formula	case	functional	remark	result
Si(100)-(2×1) slab fully H-capped at the dimers, one H per dimer atom	etch step (*Ge)(*Si)(*SiH)SiF + HF(g) → (*Ge)(*Si)SiF2 + *SiH2 (HF breaking the Si-Si dimer bond; Ge in place of one of the site's Si neighbours), in-plane supercell area: 1.18 nm2	transition-state theory on RPBE//r²SCAN+rVV10	r2SCAN+rVV10 missed its lab check on barriers	log10 of the rate of passing over the activation barrier in s⁻¹ per available site, gas reactant at 1 Torr, 25 °C -20.1; log10 of the rate of passing over the activation barrier in s⁻¹ per available site, gas reactant at 1 Torr, 250 °C -10.1; log10 of the rate of passing over the activation barrier in s⁻¹ per available site, gas reactant at 1 Torr, 600 °C -4.7
fluorinated wurtzite ZnO(10-10), with 11.9 F per nm²	ligand transfer F* + GaCl3 → Cl* + GaFCl2, which hands Cl to a top Zn atom (originally bonded to 4 F and 1 O), 1.34 nm² cell	transition-state theory on RPBE//r²SCAN+rVV10	r2SCAN+rVV10 missed its lab check on barriers; a higher saddle may lie on the way; a lower path may exist; a surface atom is also pulled from its site; the barrier may be largely the molecule's release from another site; the products lie above the transition state; the surface is metastable, as it has a lower form	log10 of the rate of passing over the activation barrier in s⁻¹ per available site, gas reactant at 1 Torr, 150 °C -7.7; log10 of the rate of passing over the activation barrier in s⁻¹ per available site, gas reactant at 1 Torr, 250 °C -6.0; log10 of the rate of passing over the activation barrier in s⁻¹ per available site, gas reactant at 1 Torr, 350 °C -4.8
Cl-terminated Si(001)-(2×1) with one subsurface P atom directly below the reaction site	reaction H2(g) + Cl* → H* + HCl(g) (exchange with a surface group; the two bonds swap partners) at a surface Si atom, 2.36 nm² simulation cell	transition-state theory on HSE06-D3(BJ)//r²SCAN+rVV10	not checked against measurements; its electronic state is in doubt	log10 of the gas-surface reaction rate in s⁻¹ per free site at a reactant gas pressure of 1 Torr and 400 °C -10.3; log10 of the gas-surface reaction rate in s⁻¹ per free site at a reactant gas pressure of 1 Torr and 600 °C -6.9; log10 of the gas-surface reaction rate in s⁻¹ per free site at a reactant gas pressure of 1 Torr and 800 °C -4.8; log10 of the gas-surface reaction rate in s⁻¹ per free site at a reactant gas pressure of 1 Torr and 1000 °C -3.4
Si(001)-(2×1):H surface, apart from the reacting sites	reaction AsH3(g) → AsH2* + H* (dissociative adsorption) at the two atoms of one dimer (bare Ge and bare Ge), 2.36 nm² simulation cell	transition-state theory on rev-vdW-DF2//r²SCAN+rVV10	r2SCAN+rVV10 missed its lab check on barriers	log10 of the gas-surface reaction rate in s⁻¹ per free site at a reactant gas pressure of 1 Torr and 400 °C 2.1; log10 of the gas-surface reaction rate in s⁻¹ per free site at a reactant gas pressure of 1 Torr and 600 °C 2.2; log10 of the gas-surface reaction rate in s⁻¹ per free site at a reactant gas pressure of 1 Torr and 800 °C 2.4; log10 of the gas-surface reaction rate in s⁻¹ per free site at a reactant gas pressure of 1 Torr and 1000 °C 2.5; log10 of the rate coefficient in s⁻¹ for crossing the barrier out of the adsorbed state at 400 °C 8.0; log10 of the rate coefficient in s⁻¹ for crossing the barrier out of the adsorbed state at 600 °C 9.0
H-covered 3C-SiC(001)-2×1	reaction CH3(g) + H* → CH4(g) (abstraction by a radical) at a surface Si atom, 1.52 nm² cell	transition-state theory on r²SCAN+rVV10	this method missed its lab check on barriers	log10 of the gas-surface reaction rate in s⁻¹ per free site at a reactant gas pressure of 1 Torr and 1100 °C 3.8; log10 of the gas-surface reaction rate in s⁻¹ per free site at a reactant gas pressure of 1 Torr and 1350 °C 4.0; log10 of the gas-surface reaction rate in s⁻¹ per free site at a reactant gas pressure of 1 Torr and 1600 °C 4.1
clean mixed-dimer InP(001)-(2×4) surface	reaction Si2H6(g) → SiH3* + SiH3* (dissociative adsorption; SiH3 goes to the P atom and SiH3 to the In atom) at the two atoms of one dimer (bare In and bare P), 2.77 nm² simulation cell	transition-state theory on HSE06-D3(BJ)//r²SCAN+rVV10	r2SCAN+rVV10 missed its lab check on barriers	log10 of the gas-surface reaction rate in s⁻¹ per free site at a reactant gas pressure of 1 Torr and 400 °C -1.4; log10 of the gas-surface reaction rate in s⁻¹ per free site at a reactant gas pressure of 1 Torr and 550 °C -0.8; log10 of the gas-surface reaction rate in s⁻¹ per free site at a reactant gas pressure of 1 Torr and 700 °C -0.3; log10 of the rate coefficient in s⁻¹ for crossing the barrier out of the adsorbed state at 400 °C 6.0; log10 of the rate coefficient in s⁻¹ for crossing the barrier out of the adsorbed state at 550 °C 7.1; log10 of the rate coefficient in s⁻¹ for crossing the barrier out of the adsorbed state at 700 °C 7.8
a-SiO2 surface at a coverage of 4.1 F nm⁻²	etch step (*O)2SiF2 + CH3F(g) → (*O)SiF3 + *OCH3 (CH3F breaking the Si-O back bond), at the Si atom initially bonded to two F (1.56, 1.58 Å) and two O (1.60, 1.61 Å), 1.61 Å bond cleaved, 1.45 nm² surface cell	transition-state theory on r²SCAN+rVV10	this method missed its lab check on barriers; one patch of a glass that a learned potential made; one site of one small amorphous model; the surface is metastable, as it has a lower form	log₁₀[r(1 Torr, 25 °C)/s⁻¹] for reaction from the gas phase (r per free site) -32.5; log₁₀[r(1 Torr, 250 °C)/s⁻¹] for reaction from the gas phase (r per free site) -17.7; log₁₀[r(1 Torr, 600 °C)/s⁻¹] for reaction from the gas phase (r per free site) -9.6; common logarithm of the rate coefficient in s⁻¹ for crossing the barrier from the adsorbed state at 25 °C -28.3; common logarithm of the rate coefficient in s⁻¹ for crossing the barrier from the adsorbed state at 250 °C -11.5; common logarithm of the rate coefficient in s⁻¹ for crossing the barrier from the adsorbed state at 600 °C -2.5
otherwise H-passivated C(111) diamond surface	reaction H(g) + CH3* → CH2* + H2(g) (abstraction by a radical) at a surface C atom, neighbouring C site occupied by H, cell area 0.88 nm²	transition-state theory on r²SCAN+rVV10	this method missed its lab check on barriers	log10 of the gas-surface reaction rate in s⁻¹ per free site at a reactant gas pressure of 1 Torr and 700 °C 4.4; log10 of the gas-surface reaction rate in s⁻¹ per free site at a reactant gas pressure of 1 Torr and 900 °C 4.5; log10 of the gas-surface reaction rate in s⁻¹ per free site at a reactant gas pressure of 1 Torr and 1100 °C 4.6
adsorbate-free Si0.75Ge0.25(001)-(2×1) with its in-plane lattice constrained to that of Si (−1.0%)	reaction SiH2Cl2(g) → SiHCl2* + H* (dissociative adsorption) at the two atoms of one dimer (bare Ge and bare Ge), 2.36 nm² simulation cell	transition-state theory on HSE06-D3(BJ)//r²SCAN+rVV10	r2SCAN+rVV10 missed its lab check on barriers; one random arrangement of the alloy	log10 of the gas-surface reaction rate in s⁻¹ per free site at a reactant gas pressure of 1 Torr and 400 °C 0.7; log10 of the gas-surface reaction rate in s⁻¹ per free site at a reactant gas pressure of 1 Torr and 600 °C 1.0; log10 of the gas-surface reaction rate in s⁻¹ per free site at a reactant gas pressure of 1 Torr and 800 °C 1.2; log10 of the gas-surface reaction rate in s⁻¹ per free site at a reactant gas pressure of 1 Torr and 1000 °C 1.3; log10 of the rate coefficient in s⁻¹ for crossing the barrier out of the adsorbed state at 400 °C 7.3; log10 of the rate coefficient in s⁻¹ for crossing the barrier out of the adsorbed state at 600 °C 8.3
(111)-oriented germanium in which every top surface atom carries one H atom	etch step (*Ge)SiHF2 + H2O(g) → *GeH + SiHF2(OH)(g) (H2O breaking the last Si-Ge back bond), lateral cell size: 1.25 nm²	transition-state theory on rev-vdW-DF2//r²SCAN+rVV10	r2SCAN+rVV10 missed its lab check on barriers	log₁₀[r(1 Torr, 25 °C)/s⁻¹] for reaction from the gas phase (r per free site) -11.9; log₁₀[r(1 Torr, 250 °C)/s⁻¹] for reaction from the gas phase (r per free site) -6.2; log₁₀[r(1 Torr, 600 °C)/s⁻¹] for reaction from the gas phase (r per free site) -3.0; common logarithm of the rate coefficient in s⁻¹ for crossing the barrier from the adsorbed state at 25 °C -4.5; common logarithm of the rate coefficient in s⁻¹ for crossing the barrier from the adsorbed state at 250 °C 2.4
β-ZrF4(100)	ligand transfer F* + HCl → Cl* + HF, which hands Cl to a top Zr atom (originally bonded to 6 F), 1.54 nm² cell	transition-state theory on r²SCAN+rVV10	this method missed its lab check on barriers; a barrierless path may exist; the products lie above the transition state	log10 of the rate of passing over the activation barrier in s⁻¹ per available site, gas reactant at 1 Torr, 150 °C 3.3; log10 of the rate of passing over the activation barrier in s⁻¹ per available site, gas reactant at 1 Torr, 250 °C 3.1; log10 of the rate of passing over the activation barrier in s⁻¹ per available site, gas reactant at 1 Torr, 350 °C 2.9; log10 of the unimolecular rate constant in s⁻¹ at 150 °C, adsorbed state to transition state 6.5; log10 of the unimolecular rate constant in s⁻¹ at 250 °C, adsorbed state to transition state 7.7; log10 of the unimolecular rate constant in s⁻¹ at 350 °C, adsorbed state to transition state 8.5
fluorinated monoclinic HfO2(-111) surface at a F coverage of 18.3 nm⁻²	ligand transfer F* + B(CH3)3 → CH3* + BF(CH3)2, which hands CH3 to a top Hf atom (originally bonded to 5 F and 3 O), in-plane supercell area: 1.31 nm2	transition-state theory on ωB97M-V//r²SCAN+rVV10	r2SCAN+rVV10 missed its lab check on barriers; the starting site has a lower form; the surface is metastable, as it has a lower form	log10 of the rate of passing over the activation barrier in s⁻¹ per available site, gas reactant at 1 Torr, 150 °C -12.0; log10 of the rate of passing over the activation barrier in s⁻¹ per available site, gas reactant at 1 Torr, 250 °C -9.8; log10 of the rate of passing over the activation barrier in s⁻¹ per available site, gas reactant at 1 Torr, 350 °C -8.3; log10 of the unimolecular rate constant in s⁻¹ at 150 °C, adsorbed state to transition state -5.0; log10 of the unimolecular rate constant in s⁻¹ at 250 °C, adsorbed state to transition state -2.0; log10 of the unimolecular rate constant in s⁻¹ at 350 °C, adsorbed state to transition state 0.0